Th diffusion along the coherent interface of Ir(111) with Ru(0001) (matched at 1:1 surface cells, rotated by 0°, Ru strained by 0.5% and 0.5%) was studied in DFT-PBEsol (remark: the same calculation in r2SCAN missed its lab check; an idealized interface), where its Em(Th_Ir–V_Ir) along [1̄01] equals 2.73 eV and its Em(Th_Ir–V_Ir) along [12̄1] equals 2.73 eV.